First-principles data

formula, case, functional, remark, "integrated IR intensity of a single line as high as the loss peak, per cell [km/mol]"
a-SiO2 with 4.1 surface OH sites per nm², "loss peak (mostly the O-H stretch of weakly hydrogen-bonded OH bonded to Si) in the infrared difference spectrum (after less before, reacting groups only, field normal to the surface, 20 cm-1 line width) of the step O-H* + O-HfI3* → (O)2HfI2* + HI (earlier: HfI4 binds at O-H and loses I as HI), slab model with a cell area of 1.5 nm²", r²SCAN+rVV10, "not checked against measurements; one small patch, and a learned potential made the glass; the product may have lower forms", 140